compound & system & functional & remark & enthalpy relative to the separated reactants at 298 K [kJ mol⁻¹] \\
\hline
entrance-channel complex of the gas-phase MoO$_{2}$I$_{2}$ + H$_{2}$O$_{2}$ → MoO$_{2}$(OOH)I + HI protolysis & spin multiplicity 1 & PW6B95-D3(BJ)//ωB97X-D3(BJ) & not checked against measurements & -31.5 \\
product complex of the gas-phase protolysis Ir(Me-amd)(CO)2 + HCl → IrCl(CO)2 + HMe-amd & singlet; HMe-amd: N,N'-dimethylacetamidine, Me-amd: N,N'-dimethylacetamidinate & ωB97M-V//ωB97X-D3(BJ) & not checked against measurements & -129.4 \\
reaction intermediate of Ru(CH$_{2}$CHCH$_{2}$)$_{2}$ + N$_{2}$H$_{4}$ → Ru(CH$_{2}$CHCH$_{2}$)$_{2}$(NH$_{2}$)$_{2}$ (oxidative addition, gas phase) & total spin 0, having both the existing and the new bonds & PW6B95-D3(BJ)//ωB97X-D3(BJ) & not checked against measurements & -83.0 \\
product complex of the gas-phase protolysis MnCp2 + HCl → MnCpCl + CpH & sextet & ωB97M-V//ωB97X-D3(BJ) & not checked against measurements; a ground state's spin is unsure & -86.7 \\
entrance-channel complex of the gas-phase Ti(CH$_{3}$)Cl$_{3}$ + HCOOH → Ti(HCOO)(CH$_{3}$)Cl$_{2}$ + HCl protolysis & spin multiplicity 1 & PBE0-D3(BJ)//ωB97X-D3(BJ) & not checked against measurements & -40.7 \\
association complex formed by Rh(CH$_{3}$)F$_{5}$ and Al(CH$_{3}$)$_{3}$ in the gas phase before they exchange ligands to yield Rh(CH$_{3}$)$_{2}$F$_{4}$ and Al(CH$_{3}$)$_{2}$F & 2S + 1 = 4 & r2SCAN-D4//ωB97X-D3(BJ) & not checked against measurements; a species has a lower, rearranged form; a species is a high-lying quartet, not what would really form & -354.3 \\
association complex formed by HfH$_{3}$(CH$_{3}$O) and BH$_{3}$ in the gas phase before they exchange ligands to yield HfH$_{4}$ and BH$_{2}$OCH$_{3}$ & spin multiplicity 1 & PW6B95-D3(BJ)//ωB97X-D3(BJ) & not checked against measurements & -244.1 \\
ligand-exchange intermediate for W(CH$_{3}$)$_{6}$(g) + AlH$_{3}$(g) → WH(CH$_{3}$)$_{5}$(g) + AlH$_{2}$(CH$_{3}$)(g) & total spin 0, having both the existing and the new bonds & PBE0-D3(BJ)//ωB97X-D3(BJ) & not checked against measurements & -117.0 \\
an intermediate of the gas-phase ligand exchange Ta(CH3O)5 + AlCl3 → Ta(CH3O)4Cl + Al(CH3O)Cl2 & singlet, with both the old and the new bonds & r2SCAN-D4//ωB97X-D3(BJ) & not checked against measurements & -206.1 \\
ligand-exchange intermediate for IrHF$_{5}$(g) + BH$_{3}$(g) → IrH$_{2}$F$_{4}$(g) + BH$_{2}$F(g) & quartet, whose only reacting bonds are the old B-H and the new B-F & ωB97M-V//ωB97X-D3(BJ) & not checked against measurements; strong spin-orbit coupling is left out & -196.5 \\
the reactant complex of the gas-phase ligand exchange SnCl2 + SiH2Cl2 → SnHCl + SiHCl3 & singlet & PW6B95-D3(BJ)//ωB97X-D3(BJ) & not checked against measurements & -29.4 \\
the reactant complex of the gas-phase oxidative addition Rh(Me-amd)(CO) + PH3 → RhH(Me-amd)(PH2)(CO) & singlet; Me-amd: N,N'-dimethylacetamidinate & r2SCAN-D4//ωB97X-D3(BJ) & not checked against measurements & -195.1 \\
entrance-channel complex of the gas-phase TaF$_{4}$I + HI → TaF$_{3}$I$_{2}$ + HF protolysis & spin multiplicity 1 & ωB97M-V//ωB97X-D3(BJ) & not checked against measurements & -20.7 \\
product complex of the gas-phase abstraction Ni(tmeda)Cl2 + OH → Ni(CH3N(CH2)CH2CH2N(CH3)CH3)Cl2 + H2O & doublet; tmeda: tetramethylethylenediamine & PW6B95-D3(BJ)//ωB97X-D3(BJ) & not checked against measurements; spin-contaminated & -182.9 \\
the product complex of the gas-phase protolysis RuCp2 + CH3SH → Ru(CH3S)Cp + CpH & singlet & ωB97M-V//ωB97X-D3(BJ) & not checked against measurements & 83.5 \\
product adduct in the gas-phase ligand-exchange reaction of WH$_{3}$Br$_{2}$ with AlH$_{3}$ to give WH$_{4}$Br and AlH$_{2}$Br & spin-1/2 state & PBE0-D3(BJ)//ωB97X-D3(BJ) & not checked against measurements; strong spin-orbit coupling is left out & -202.7 \\
product complex in the MoO$_{2}$F + SiCl$_{3}$F abstraction channel of the gas-phase MoO$_{2}$F$_{2}$ + SiCl$_{3}$ reaction & spin-1/2 state & r2SCAN-D4//ωB97X-D3(BJ) & not checked against measurements & -73.3 \\
the reactant complex of the gas-phase ligand exchange TiHI3 + BH3 → TiH2I2 + BH2I & singlet & r2SCAN-D4//ωB97X-D3(BJ) & not checked against measurements & -216.0 \\
reaction intermediate of Ru(CH$_{2}$CHCH$_{2}$)$_{2}$ + Si$_{2}$H$_{6}$ → Ru(CH$_{2}$CHCH$_{2}$)$_{2}$(SiH$_{3}$)$_{2}$ (oxidative addition, gas phase) & total spin 0, having both the existing and the new bonds & PBE0-D3(BJ)//ωB97X-D3(BJ) & not checked against measurements & -184.9 \\
an intermediate of the gas-phase ligand exchange ReF6 + AlI3 → ReF5I + AlFI2 & doublet, with both the old and the new bonds & PBE0-D3(BJ)//ωB97X-D3(BJ) & not checked against measurements; strong spin-orbit coupling is left out & -18.3 \\
the reactant complex of the gas-phase protolysis Hf(NH2)3F + NH3 → Hf(NH2)4 + HF & singlet & PBE0-D3(BJ)//ωB97X-D3(BJ) & not checked against measurements & -59.6 \\
product-complex minimum on the gas-phase potential energy surface for the protolysis PtF$_{6}$ + CH$_{3}$OH → Pt(CH$_{3}$O)F$_{5}$ + HF & total spin 1 & r2SCAN-D4//ωB97X-D3(BJ) & not checked against measurements; strong spin-orbit coupling is left out & -146.9 \\
reactant complex of the gas-phase abstraction Sc(Me-amd)Cp2 + OH → Sc(CH3NC(CH3)NCH2)Cp2 + H2O & doublet; Me-amd: N,N'-dimethylacetamidinate & ωB97M-V//ωB97X-D3(BJ) & not checked against measurements & -137.9 \\
an intermediate of the gas-phase ligand exchange Sc(N(CH3)2)3 + Zn(C2H5)2 → Sc(N(CH3)2)2(C2H5) + Zn(N(CH3)2)(C2H5) & singlet, with both the old and the new bonds & r2SCAN-D4//ωB97X-D3(BJ) & not checked against measurements & -118.8 \\
product complex of the gas-phase ligand exchange Cu(iPr-amd) + BCl3 → CuCl + BCl2N(C(CH3)(NCH(CH3)2))(CH(CH3)2) & singlet; iPr-amd: N,N'-diisopropylacetamidinate & r2SCAN-D4//ωB97X-D3(BJ) & not checked against measurements & -288.3 \\
the product complex of the gas-phase ligand exchange InF3 + BCl3 → InClF2 + BCl2F & singlet & ωB97M-V//ωB97X-D3(BJ) & not checked against measurements & -198.6 \\
reactant complex of the gas-phase ligand exchange Rh(EtCp)(cod) + Al(CH3)3 → Rh(CH3)(cod) + Al(EtCp)(CH3)2 & singlet; cod: 1,5-cyclooctadiene & ωB97M-V//ωB97X-D3(BJ) & not checked against measurements & -44.6 \\
association complex formed by Ti(CH$_{3}$)Cl$_{3}$ and AlH(CH$_{3}$)$_{2}$ in the gas phase before they exchange ligands to yield TiH(CH$_{3}$)Cl$_{2}$ and Al(CH$_{3}$)$_{2}$Cl & spin multiplicity 1 & PW6B95-D3(BJ)//ωB97X-D3(BJ) & not checked against measurements & -54.3 \\
an intermediate of the gas-phase ligand exchange V(N(CH3)2)4 + AlH3 → VH(N(CH3)2)3 + AlH2(N(CH3)2) & doublet, with both the old and the new bonds & PW6B95-D3(BJ)//ωB97X-D3(BJ) & not checked against measurements & -146.4 \\
product-complex minimum on the gas-phase potential energy surface for the protolysis ZrH$_{2}$Cl$_{2}$ + H$_{2}$ → ZrH$_{3}$Cl + HCl & spin multiplicity 1 & PBE0-D3(BJ)//ωB97X-D3(BJ) & not checked against measurements & 173.2 \\
product adduct in the gas-phase ligand-exchange reaction of Ta(CH$_{3}$O)$_{5}$ with Zn(C$_{2}$H$_{5}$)$_{2}$ to give Ta(C$_{2}$H$_{5}$)(CH$_{3}$O)$_{4}$ and Zn(C$_{2}$H$_{5}$)(CH$_{3}$O) & spin multiplicity 1 & PBE0-D3(BJ)//ωB97X-D3(BJ) & not checked against measurements & -63.4 \\
the product complex of the gas-phase abstraction Ti(CH3)Cl3 + SiH3 → Ti(CH3)Cl2 + SiH3Cl & doublet & ωB97M-V//ωB97X-D3(BJ) & not checked against measurements & -113.3 \\